## H-covered Si(001)-2×1, reaction GeH2(g) + H* → GeH3* (insertion in a surface bond) at a surface Ge atom next to Si, 2.36 nm² cell
ωB97M-V//r²SCAN+rVV10 results
remark: not checked against measurements
activation barrier (from the adsorbed state): 0.41 eV
transition-state energy (relative to the separated reactants): -0.47 eV
reverse barrier: 1.67 eV

## bare (110) face of tungsten, reaction [C5H14NSi]* + Mo(NtBu)2(NMe2)2 → NMe2* + [C5H14NSi]Mo(NtBu)2(NMe2)* (Mo(NtBu)2(NMe2)2 = bis(tert-butylimido)bis(dimethylamido)molybdenum) at a full inhibitor layer of (dimethylamino)trimethylsilane (bound by SiMe3(NMe2) → SiC5H14N* + ½ H2; 2.0 per nm²), lateral cell area: 1.48 nm²
rev-vdW-DF2//r²SCAN+rVV10 results
remark: not checked against measurements; its electronic state is in doubt
activation barrier (from the adsorbed state): 2.34 eV

## α-cristobalite SiO2(101) with single silanols (one OH per surface Si) at 4.9 per nm², reaction O-Hf(NEt2)3* → O-HfH(NEt2)2* + EtN=CHMe (β-hydride elimination; following O-H* + Hf(NEt2)4 → O-Hf(NEt2)3* + HNEt2; the grafted Hf is bonded to one O and one OH of the surface), 1.63 nm² slab cell
rev-vdW-DF2//r²SCAN+rVV10 results
remark: not checked against measurements
activation barrier: 1.77 eV

## hydroxylated α-Al2O3(0001) with 15.3 bridging OH/nm², reaction O-H* + Hf(MeCp)2Me(OMe) → O-Hf(MeCp)2(OMe)* + CH4 (first ligand exchange), 1.37 nm² slab cell
r²SCAN+rVV10 results
remark: this method missed its lab check on barriers
activation barrier (from the adsorbed state): 1.79 eV
transition-state energy (relative to the separated reactants): 0.81 eV
reverse barrier (from the adsorbed products): 2.26 eV
overall barrier (largest rise from any state to a later one, desorption included): 1.79 eV

## hydrogenated amorphous silicon, with 10% H (modelled as H12Si108), reaction Si-Si + H2O → Si-OH + H-Si of one molecule with one Si-Si bond, mean over 3 typical bonds
rev-vdW-DF2 on r²SCAN+rVV10 geometries results
remark: barely checked against measurements; a learned potential made the glass; probably about 0.2 eV too low, to judge by coupled cluster on molecules; many such bonds gave no path; at some sites a higher saddle may lie on the way
activation barrier (from the molecule's lowest state beside the bond): 0.94 eV

## bare (111) face of rhodium, reaction aniline → C6H6N* + H* (by C-H scission), lateral cell area: 0.99 nm²
optB88-vdW//r²SCAN+rVV10 results
remark: r2SCAN+rVV10 missed its lab check on barriers; its electronic state is in doubt; r2SCAN+rVV10's magnetism here may be an artefact
activation barrier (from the adsorbed state): 1.29 eV
transition-state energy (relative to the separated reactants): -1.33 eV

## amorphous HfO2 with no terminating surface groups, reaction SiMe3(NMe2) → SiMe3* + NMe2* (SiMe3(NMe2) = (dimethylamino)trimethylsilane), lateral cell area: 1.19 nm²
r²SCAN+rVV10 results
remark: this method missed its lab check on barriers; a lower path may exist; one patch of a glass that a learned potential made
activation barrier (from the adsorbed state): 0.79 eV
transition-state energy (relative to the separated reactants): -1.01 eV

## HfF4(100) with one added HfF4 unit, ligand transfer F* + BCl3 → Cl* + BFCl2, which hands Cl to the added Hf atom (originally bonded to 6 F), 1.52 nm² cell
RPBE//r²SCAN+rVV10 results
remark: r2SCAN+rVV10 missed its lab check on barriers; a higher saddle may lie on the way
activation barrier (from the adsorbed state): -0.27 eV
transition-state energy (relative to the separated reactants): 0.44 eV
reverse barrier (from the adsorbed products): 0.32 eV
overall barrier (largest rise from any state to a later one, desorption included): 0.72 eV

## Si(100)-(2×1), with one H on each dimer atom, etch step (*Si)2(*SiH)SiH + Cl2(g) → (*Si)(*SiH)SiHCl + *SiCl (Cl2 breaking the Si-Si back bond), 1.18 nm² cell
HSE06-D3(BJ)//r²SCAN+rVV10 results
remark: r2SCAN+rVV10 missed its lab check on barriers; a lower path may exist; other bonds change too; the saddle covers only part of the step
activation barrier (from the adsorbed state): 0.67 eV
transition-state energy (relative to the separated reactants): 0.38 eV
reverse barrier: 2.51 eV
overall barrier (largest rise from any state to a later one): 0.67 eV

## β-Si3N4(0001) substrate with reactive-site densities of 6.0 NH2/nm² and 6.0 NH/nm², reaction N-Zr(NMe2)3* + NH3 → N-Zr(NH2)(NMe2)2* + HNMe2 (co-reactant's ligand exchange; following N-H* + Zr(NMe2)4 → N-Zr(NMe2)3* + HNMe2; the grafted Zr is bonded to one NH and one NH2 of the surface), 1.50 nm² slab cell
ωB97M-V//r²SCAN+rVV10 with a CCSD(T) cluster correction results
remark: r2SCAN+rVV10 missed its lab check on barriers; the saddle covers only part of the step
activation barrier (from the adsorbed state): 1.11 eV
transition-state energy (relative to the separated reactants): 0.47 eV
reverse barrier (from the adsorbed products): 0.88 eV

## bare (110) face of molybdenum, reaction Ru(dmpd)2 → C14H21Ru* + H* (by C-H scission; Ru(dmpd)2 = bis(2,4-dimethylpentadienyl)ruthenium), lateral cell area: 1.12 nm²
optB88-vdW//r²SCAN+rVV10 results
remark: r2SCAN+rVV10 missed its lab check on barriers; the adsorbed molecule has a nearly broken bond
activation barrier (from the adsorbed state): 0.31 eV

## AlN(0001) with θ(NH2) = 0.75 and θ(NH3) = 0.25 per top-layer Al atom, reaction N-H* + MoCl5 → N-MoCl4* + HCl, lateral cell area: 1.00 nm²
r²SCAN+rVV10 results
remark: this method missed its lab check on barriers; a lower path may exist; a proton moves first, over the path's highest saddle; includes a surface proton's move; other bonds change too; the polar slab has an unscreened field
activation barrier (from the adsorbed state): 0.69 eV

## bare (0001) face of ruthenium, reaction MoO2Br2 → MoOBr2* + O*, lateral cell area: 1.01 nm²
r²SCAN+rVV10 results
remark: this method missed its lab check on barriers; a higher saddle may lie on the way; a lower path may exist; a structure isn't fully relaxed; the adsorbed molecule has a nearly broken bond
activation barrier (from the adsorbed state): 1.57 eV

## fluorinated beta-Ga2O3(010), 11.6 F/nm², ligand transfer F* + AlCl3 → Cl* + AlFCl2, which hands Cl to a top Ga atom (originally bonded to 3 F and 2 O), lateral cell area of 1.37 nm²
rev-vdW-DF2//r²SCAN+rVV10 results
remark: r2SCAN+rVV10 missed its lab check on barriers; a higher saddle may lie on the way; the surface is metastable, as it has a lower form
activation barrier (from the adsorbed state): 0.77 eV
transition-state energy (relative to the separated reactants): -1.38 eV
reverse barrier (from the adsorbed products): 0.78 eV
overall barrier (largest rise from any state to a later one, desorption included): 1.53 eV

## hydroxylated monoclinic ZrO2(-111), with 4.5 bridging OH per nm², reaction O-H* + O-HfCl3* → (O)2HfCl2* + HCl (later ligand exchange; following O-H* + HfCl4 → O-HfCl3* + HCl; the grafted Hf is bonded to two O and one OH of the surface), 1.33 nm² cell
r²SCAN+rVV10 results
remark: this method missed its lab check on barriers; the saddle may be that of another motion
activation barrier: 1.63 eV
reverse barrier (from the adsorbed products): 0.09 eV
overall barrier (largest rise from any state to a later one, desorption included): 2.21 eV

## clean Ge(001)-(2×1) surface, reaction BH3(g) → BH2* + H* (dissociative adsorption) at neighbouring atoms of two dimers in one row (bare Ge and bare Ge), 2.56 nm² slab cell
r²SCAN+rVV10 results
remark: this method missed its lab check on barriers
activation barrier (from the adsorbed state): 0.71 eV
transition-state energy (relative to the separated reactants): -0.77 eV
reverse barrier: 0.49 eV

## Si(001)-(2×1):H with one C atom in the nearest like top-layer position not directly bonded to the reaction site, which is itself not part of the H coverage, reaction SiH2Cl2(g) → SiH2Cl* + Cl* (dissociative adsorption) at the two atoms of one dimer (bare Si and bare Si), 2.36 nm² slab cell
HSE06-D3(BJ)//r²SCAN+rVV10 results
remark: r2SCAN+rVV10 missed its lab check on barriers
activation barrier (from the adsorbed state): 0.13 eV
transition-state energy (relative to the separated reactants): -0.47 eV
reverse barrier: 2.09 eV
overall barrier (largest rise from any state to a later one): 0.13 eV

## clean Si(001)-2×1, with one Sb atom just under the site, reaction SiH2Cl2(g) → SiHCl2* + H* (dissociative adsorption) at the two atoms of one dimer (bare Si and bare Si), 2.36 nm² cell
r²SCAN+rVV10 results
remark: this method missed its lab check on barriers
activation barrier (from the adsorbed state): 0.23 eV
transition-state energy (relative to the separated reactants): -0.17 eV
reverse barrier: 2.01 eV
overall barrier (largest rise from any state to a later one): 0.23 eV

## clean GaAs(110) surface, reaction AsH3(g) → AsH2* + H* (dissociative adsorption; AsH2 goes to the Ga atom and H to the As atom) at two top atoms that surface each other across a trough (bare Ga and bare As), 1.35 nm² slab cell
ωB97M-V//r²SCAN+rVV10 results
remark: r2SCAN+rVV10 missed its lab check on barriers
activation barrier (from the adsorbed state): 0.74 eV
transition-state energy (relative to the separated reactants): 0.07 eV
reverse barrier: 0.49 eV